Calculated properties

With DFT (PBEsol), we obtain for GaAlNAs (space group P3m1) (remark: doubtful: differences from other cells or methods may come from unequal k-meshes, smearings or other settings; without LO-TO splitting) a highest phonon wavenumber at q = 0 (without LO–TO splitting) of 530 cm-1.